First-principles data

* NaBa$_2$La$_4$Ni$_2$Zn$_{16}$Si$_2$ (space group #139): r2SCAN+rVV10 modulus of rigidity (G) 21 GPa, Young modulus 54 GPa
* (120) WCrCo$_2$B$_2$ surface (space group #31): r2SCAN vacuum work function 4.94 eV